When Pt₃Te₈ (platinum telluride) [No. 148] is calculated with isotropic Eliashberg theory in PBEsol, with spin-orbit coupling, the superconducting transition temperature from isotropic Eliashberg theory including spin-orbit coupling is 2.5 K.